## HfSnO4 (P-4m2)
PBEsol results
volume per atom: 11.2 Å3/atom

## Ca2Ag2CTe (P-6m2)
PET-OMat-S (machine-learned potential) results
volume per atom: 23.0 Å3/atom